Simulation summary

formula  system  functional  remark  energetically favoured charge state with E_F at the top of the In0.5Ga0.5As valence band [e]  equilibrium charge state with E_F at the conduction band edge of In0.5Ga0.5As [e]
As on Ga's site near the interface of Al2O3 on As-terminated In0.5Ga0.5As(001)  5.4 Å into the In0.5Ga0.5As from interface 2, the lower As-terminated (001) face of In0.5Ga0.5As against Al2O3, at a site bonded to 4 As  HISS  one site in one model; shallow levels aren't counted  2  0.00